Simulation summary

When the reactant complex (RC) for AlH(CH$_{3}$)$_{2}$ + CH$_{3}$CH(CH$_{3}$)OH → Al(CH$_{3}$CH(CH$_{3}$)O)(CH$_{3}$)$_{2}$ + H$_{2}$ (protolysis, gas phase) (spin-zero state) is calculated with r²SCAN-D4//ωB97X-D3(BJ) (remark: not checked against measurements), the 298 K enthalpy referenced to the isolated reactants is -91.5 kJ/mol.

When the reaction Si-O + H2 → Si-H + H-O of one molecule with one Si-O bond in non-crystalline La$_{2}$Si$_{2}$O$_{7}$ (at one 1.59 Å bond picked for a low transition state, with the attacked Si bonded to 4 O, and the leaving O to 1 Si and 2 La at angles of 94° and 114° to the bond, before the molecule comes) is calculated with r²SCAN+rVV10 (remark: a learned potential made the glass), the Bader atomic charge Q of the attacked silicon centre is 3.21 e and the Bader charge of the leaving oxygen is -1.56 e.